{"compound": "α-cristobalite SiO2(101) with 4.9 single silanols per nm²", "system": "band of the O-H stretch of OH bonded to Si (one mode per cell) at the reacting site before the step O-SiMe3* + MoO2Cl2 → O-MoO2Cl* + SiMe3Cl (earlier: SiMe3(NMe2) binds at O-H and loses NMe2 as HNMe2), 1.6 nm² cell", "method": "rev-vdW-DF2", "mean length of the stretching bonds [Å]": 0.974}